r2SCAN+rVV10 gives NbTiS₄ (No. 187) a volume of 19.6 Å³ per atom.

PBE0 gives Ga2TiO5 (C2/c) (+0.8% uniaxial strain along [010]) a calculated band gap of 4.69 eV.

PBEsol gives HgCdSe₂ (No. 156) (+3% shear strain between [1-100] and [0001]) an E(ε) − E(0) of 0.934 meV/atom and a shear component of the stress tensor of 0.349 GPa.

RPBE gives Ti₅TaC₄ (No. 156) (remark: doubtful: it includes the strain energy of another functional's geometry) a formation energy of -0.67 eV per atom.

PET-OMat-S (machine-learned potential) predicts that zinc-blende SiSn (remark: without LO-TO splitting) has a top zone-centre optical mode of 336 1/cm.

optB86b-vdW gives Sc₃Co₂Ge₃ (No. 63) a near-Fermi-level density of states (DOS, window half-width ≈ 0.4 eV) of 0.683 states/eV per atom.

PBE predicts that SrPtZn (Ima2) (+1.6% biaxial strain in the (001) plane, other dimensions held) has a near-Fermi-level density of states (DOS, window half-width ≈ 0.2 eV) of 0.424 states/eV per atom, an E(ε) − E(0) of 4.161 meV/atom and an average in-plane stress (tensile positive) of 2.113 GPa.

PBE predicts that WMoN₂ (No. 156) has a volume of 11.9 Å³ per atom.

PET-OMat-S+D3(BJ) (machine-learned potential) predicts that ZrTi2VO8 (Cm) has a Hill shear modulus of 47.08 GPa, a Young's modulus E in the Hill approximation of 128.7 GPa, a Voigt-Reuss-Hill Poisson ratio ν_VRH of 0.367, a longitudinal sound velocity v_l (polycrystalline) of 7.496 km/s, a S-wave velocity of the polycrystalline material of 3.440 km/s and a Debye characteristic temperature from elastic data of 494.3 K.

r2SCAN+D3(BJ) predicts that a sheet of Hf₄SSeTe₆ has a near-Fermi-level density of states (DOS, window half-width ≈ 0.2 eV) of 0.147 states/eV per atom.

r²SCAN gives CdVN₂ (No. 166) (on the lattice of MnVN2) a net magnetization of 0.25 μB/atom.

rev-vdW-DF2 predicts that SnCd₃Se₂Te₂ (No. 99) has a theoretical density of 6.764 g/cm3, a mean nearest-neighbour distance of 2.885 Å, a lattice parameter a of 4.229 Å, a unit-cell edge length c of 11.93 Å and a mean Cd-site bond distance (CN = 3) of 2.949 Å.

LDA gives SiBiI (No. 156) a near-Fermi-level density of states (DOS, window half-width ≈ 0.2 eV) of 0.582 states/eV per atom and a Fermi velocity averaged over the Fermi surface of 5.512 10⁵ m/s.

LDA predicts that spinel MgFe₂O₄ (remark: not the ground state) has a net magnetization of 1.39 μB/atom. As measured, it has a saturation moment per atom of 0.157 μB (spinel, extrapolated to 0 K).

PBE+D3(BJ) predicts that Ag₂BrI (No. 12) (+2.4% shear strain between [010] and [100]) (remark: doubtful) has a directional harmonic mean hole mass ⟨1/m_h*⟩⁻¹ of 0.533 m_e.

PBE+D3(BJ) gives SrSe₂ (No. 139) (on the lattice of CaSe2) (remark: without LO-TO splitting) a top zone-centre optical mode of 228 1/cm.